{"compound": "BaMn2Ge2", "space_group": "I4/mmm", "system": "(101) surface, 11.5 Å film", "method": "DFT-PBEsol", "net magnetic moment μ [μB/atom]": 1.00}
{"compound": "trigonal Ir2CoAl(11-20) slab", "space_group": "P3m1, trigonal", "system": "d_slab = 8.1 Å", "method": "DFT (LDA)", "net magnetic moment μ [μB/atom]": 0.25}
{"compound": "tetragonal WCo3(100) slab", "space_group": "I4/mmm, tetragonal", "system": "d_slab = 3.6 Å", "method": "DFT-r2SCAN", "net magnetic moment μ [μB/atom]": 1.13}
{"compound": "ScCoPdAl", "space_group": "F-43m", "system": "(110) surface, 6.5 Å film", "method": "mBEEF", "net magnetic moment μ [μB/atom]": 0.26}
{"compound": "hexagonal MgFe6Ge6", "space_group": "P6/mmm, hexagonal", "method": "DFT-PBEsol", "net magnetic moment μ [μB/atom]": 0.55}
{"compound": "hexagonal Zr2VFe3(10-10) slab", "space_group": "P6_3/mmc, hexagonal", "system": "d_slab = 8.7 Å", "method": "DFT-r2SCAN", "remark": "doubtful", "net magnetic moment μ [μB/atom]": 0.70}
{"compound": "MnFeGe", "space_group": "Pnma", "method": "DFT-PBEsol", "net magnetic moment μ [μB/atom]": 1.62}
{"compound": "rhombohedral KGdS2(11-20) slab", "space_group": "R-3m, rhombohedral", "system": "d_slab = 6.1 Å", "method": "DFT-r2SCAN", "net magnetic moment μ [μB/atom]": 1.75}